Computed values

In occupying a single Si vacancy 1.4 Å below the MnP-type RhSi(011) surface with Si termination (cell edges b₀ < a₀ < c₀, In sits off the site in the optimized structure) was studied in rev-vdW-DF2, where its In height above the topmost atoms of the clean surface equals 0.79 Å, its off-site displacement of In equals 2.16 Å, its nearest-neighbor In–Rh distance equals 2.64 Å, its nearest-neighbor In–Si distance equals 2.71 Å, its QTAIM charge of In equals 0.44 e and its greatest distance moved by a host atom equals 0.95 Å.